Computed values

## HfO$_2$ on In$_2$O$_3$ (both amorphous), O atom (bonded to 2 In at 2.06 to 2.32 Å and 1 Hf at 2.21 Å; 2.3 Å from the defect's centre; 1.2 Å into the amorphous In2O3 from the interface) at an O vacancy with 2 N in place of 2 O beside it (charge +2; 0.6 Å into the amorphous In2O3 from the interface) in a stack
HSE06 hybrid DFT results
remark: one small model of the interface; includes a wider rearrangement of the stack
intrinsic-atomic-orbital (IAO) charge of O (ground state): -0.81 e

## SiO$_2$ on InGaZnO$_4$ (both amorphous), O atom (bonded to 1 H at 0.96 Å, 2 Zn at 2.07 to 2.16 Å and 1 In at 2.32 Å; bonded to the added H; 2.7 Å into the amorphous InGaZnO4 from the interface) at an O vacancy with added H (charge +3; 3.0 Å into the amorphous InGaZnO4 from the interface) in a stack
HSE06 hybrid DFT results
remark: one small model of the interface; includes a wider rearrangement of the stack; an unsure alignment; atoms move off their sites; the passivant doesn't stay bonded at the defect
intrinsic-atomic-orbital (IAO) charge of O (ground state): -0.95 e